DFT results

VW on a ZrO2 substrate | DFT-r2SCAN (remark: a learned potential made the glass) | vacuum work function of the electrode cleaved from the insulator: 4.012 eV | rigid work of separation: 3.537 J/m^2